At the GGA-PBE level, monoclinic GeSiO4 in P21/c shows a heat of formation of -2.1 eV/atom.

At the PET-OMAD-S (machine-learned potential) level, Mg3SSe2 in P3m1 shows a heat of formation of -1.3 eV/atom.